DFT results

With hybrid DFT (HSE06), we obtain for Sc on Si's site next to interstitial O in 4H-SiC (P63mc) (4H polytype, charge +1, spin 1, on the quasi-cubic site of Si, about C1 symmetry, nucleus: C with 1 O at 1.37 Å, 2 Si at 1.83 Å and 1 Sc at 2.48 Å, with the most spin) (remark: the ground state is unsure) an A(¹³C) principal value (smallest in magnitude) of 6.78 MHz, a principal ¹³C hyperfine coupling constant of intermediate magnitude of 8.71 MHz, a largest-magnitude principal value of the ¹³C hyperfine tensor of 98.8 MHz and a core-polarization contribution to the ¹³C isotropic hyperfine coupling constant of -34.8 MHz.